First-principles data

With HSE06, we obtain for AlGa<sub>5</sub>Sb<sub>6</sub> [P3m1] a calculated lowest direct band-gap energy E<sub>dir</sub> of 0.850 eV.
With r2SCAN, we obtain for ZnSiSb2 [I-42d] a heat of formation of 0.0 eV/atom.
Calculations on Rb2BaSn2Te4 [C2/m] with PBEsol yield a V/N of 39 Å³/atom.
With LDA, we obtain for O<sub>6</sub>Os<sub>2</sub>Sr [P-31m] a B<sub>0</sub> of 108 GPa.
Calculations on Al<sub>6</sub>CuPt [P4/mmm] with r2SCAN yield a density of states N(E) averaged over approximately E<sub>F</sub> ± 0.2 eV of 0.375 states/eV per atom.
With HSE06, we obtain for Fe<sub>4</sub>GeSi<sub>3</sub>Y<sub>2</sub> [Amm2] (-2.4% equibiaxial strain in (001)) a calculated band-gap energy of 0.0 eV.
Calculations on MoSi2-type AlAu<sub>2</sub> with HSE06 (remark: without LO-TO splitting) yield a highest Γ-point phonon frequency of 193 cm^-1.
Calculations on In<sub>2</sub>Rh [Cmc2<sub>1</sub>] with MACE-MPA-0 (machine-learned potential) yield a B<sub>0</sub> of 73 GPa.
Calculations on InSbGeTe4 [R3m] (+1% biaxial strain in the (0001) plane) with r2SCAN+rVV10 yield an energy difference ΔE with respect to the unstrained lattice of 1.586 meV/atom and an average in-plane normal stress (+ tensile, − compressive) of 0.810 GPa.
With r2SCAN+D3(BJ), we obtain for hexagonal Sb2Te [P-3m1] (-0.8% uniaxial strain along [1-100]) a mean transverse strain ε<sub>trans</sub> of 0.294 %.
Calculations on Al<sub>2</sub>Ga<sub>2</sub>NSb<sub>3</sub> [Cm] with r2SCAN yield a mean distance between the nitrogen site and the 4 closest atoms of 2.091 angstrom.
Calculations on CN [Pnnm] (+0.5% equibiaxial strain in (010)) with HSE06 yield a calculated band-gap energy of 5.2 eV.
Calculations on CoPt [P4/nmm] with PBEsol (remark: without LO-TO splitting) yield a highest Γ-point phonon frequency of 269 cm^-1.
Calculations on CdO<sub>2</sub>S<sub>2</sub>Zn<sub>3</sub> [C2] (+3% equibiaxial strain in (001)) with HSE03 yield a calculated band-gap energy of 1.8 eV.
Calculations on Cl<sub>4</sub>F<sub>2</sub>KPdRb<sub>2</sub> [C2/m] with vdW-DF3-opt1 yield a V/N of 24 Å³/atom.
With PBEsol, we obtain for anti-CdI2-type CTa<sub>2</sub> ([11-20], [1-100] shear strain component = +1.2%) (remark: doubtful) a mean Fermi velocity ⟨v<sub>F</sub>⟩ of 4.043 10⁵ m/s.
Calculations on Al<sub>3</sub>InPSb<sub>3</sub> [R3m] (-2% uniaxial strain parallel to [11-20]) with r2SCAN (remark: without LO-TO splitting) yield a highest Γ-point phonon frequency of 424 cm^-1.
Calculations on Ba<sub>2</sub>MnO<sub>6</sub>Te [Fm-3m] (+1.5% equibiaxial strain in (001)) with HSE06 (remark: not the ground state) yield a lowest zone-center optical phonon frequency (negative if imaginary) of 84.01 cm^-1.
With r2SCAN, we obtain for Ge<sub>2</sub>O<sub>7</sub>Y<sub>2</sub> [C2/m] (remark: without LO-TO splitting) a highest Γ-point phonon frequency of 964 cm^-1.
Calculations on NbHfTaC3 [Imm2] with PBEsol yield a heat of formation of -0.8 eV/atom.
Calculations on 27R-CSi (+3% uniaxial deformation along [1-100], cell otherwise fixed) with HSE06 yield a calculated lowest direct band-gap energy E<sub>dir</sub> of 4.105 eV, an energy difference ΔE with respect to the unstrained lattice of 14.65 meV/atom and a σ<sub>uniaxial</sub> (tensile > 0) of 14.91 GPa. When unstrained CSi (cubic, F-43m) is measured, the smallest direct gap is 6.0 eV (300 K).
Calculations on Y2S3 [Fddd] (on the lattice of Sc2S3) with r2SCAN+D3(BJ) yield an average high-frequency dielectric constant of 6.709 and a polarization-averaged long-wavelength refractive index of 2.590. In the lab, unstrained Y2S3 (P21/m) shows a refractive index of 2.61 (at 589 nm).
With HSE06, we obtain for AuV<sub>2</sub> [C2/m] (-0.8% uniaxial strain parallel to [001]) a calculated band-gap energy of 0.0 eV.
Calculations on HfO<sub>3</sub>Sn [R3m] (-4.5% equibiaxial strain in (0001)) with PBEsol yield a V/N of 13 Å³/atom.
With PET-OMat-S (machine-learned potential), we obtain for K2InBiI6 [R3] a V/N of 49 Å³/atom.
Calculations on Ir<sub>3</sub>Ru [Pm-3m] with PBEsol yield a room-temperature resistivity of 5 micro-ohm cm.
Calculations on HfZrSi [P4/nmm] with N12 yield a density of states N(E) averaged over approximately E<sub>F</sub> ± 0.2 eV of 0.604 states/eV per atom, a modulus of rigidity (Hill average) of 73.95 GPa, a VRH Young's modulus of 189.4 GPa, an elastic tensor component C<sub>11</sub> of 189.7 GPa, an elastic tensor component C<sub>12</sub> of 130.8 GPa and an elastic tensor component C<sub>13</sub> of 85.03 GPa.
Calculations on CsNiO<sub>2</sub>Rb [Cmcm] with r2SCAN+rVV10 yield a V/N of 24 Å³/atom.
Calculations on ordered Sn<sub>0.125</sub>Ge<sub>0.125</sub>Si<sub>0.75</sub> [Pmm2] with vdW-DF2 (remark: without LO-TO splitting) yield a highest Γ-point phonon frequency of 447 cm^-1.
With HISS, we obtain for Rh2Cu3 [I4/mmm] (at 4 GPa) (remark: doubtful: it relaxed to a cell whose proportions differ from the given one's by over 8%) a V/N of 13 Å³/atom.
Calculations on BInTa<sub>3</sub> [Pm-3m] with HSE06 yield a calculated band-gap energy of 0.0 eV.
Calculations on CrMnAl [I4mm] with PBEsol yield a calculated band-gap energy of 0.0 eV.